Simulation summary

| Crystal | Symmetry | System | Method | Remark | Result |
|---|---|---|---|---|---|
| Tl<sub>2</sub>Ag<sub>2</sub>SeS | #119 | - | r2SCAN meta-GGA | - | formation enthalpy -0.30 eV/atom |
| AuPO<sub>2</sub> | #6 | - | RPA@r2SCAN | - | formation enthalpy -1.13 eV/atom |
| Ti6PtIn | Pm-3 | - | HSE06 hybrid DFT | - | V/N 16.7 Å³ per atom |
| Al<sub>5</sub>GaP<sub>5</sub>As | #25 | [001], [010] shear strain component = +4.5% | GFN1-xTB (tight binding) | - | energy relative to the unstrained structure 6.364 meV/atom; shear stress τ 2.109 GPa |
| GdCoPb<sub>5</sub> | #123 | in the GdCoIn<sub>5</sub> lattice | DFT (PBEsol) | - | net magnetization 1.02 μB/atom |
| Ta<sub>3</sub>Rh<sub>5</sub> | #65 | ε<sub>biax</sub> = -1.2% in the (010) plane | DFT (PBEsol) | - | density of electronic states g(E) within roughly 0.2 eV on either side of the Fermi level 0.825 states/eV per atom; energy relative to the unstrained structure 5.604 meV/atom; average in-plane stress (tensile positive) -4.950 GPa |
| Sc2NbSbO8 | Cmmm | - | mTASK | - | calculated smallest direct gap 2.832 eV |
| CoGaGe | #62 | - | DFT-LDA | doubtful: it includes the strain energy of another functional's geometry | formation enthalpy -0.23 eV/atom |
| Ge<sub>2</sub>Te<sub>5</sub> | #12 | - | PET-MAD-S 1.6 (machine-learned potential) | - | Hill shear modulus 9.47 GPa; modulus of elasticity (Hill average) 23.86 GPa; polycrystalline Poisson's ratio ν (Hill average) 0.260; aggregate compressional wave velocity V<sub>P</sub> 2.296 km/s; aggregate shear-wave velocity V<sub>S</sub> 1.307 km/s; elastic Debye temperature θ<sub>D</sub> 134.1 K |
| Zr<sub>2</sub>Ti<sub>2</sub>B<sub>3</sub> | #12 | - | DFT (PBEsol) | - | density of electronic states g(E) within roughly 0.2 eV on either side of the Fermi level 0.829 states/eV per atom |
| Y<sub>2</sub>Ni<sub>3</sub> | #64 | in the Sc<sub>2</sub>Ni<sub>3</sub> lattice | SevenNet-0 (machine-learned potential) | - | bulk modulus 180 GPa |
| RuPtCu2Al2 | Fmm2 | - | HSEsol+SOC | - | calculated energy gap 0.00 eV |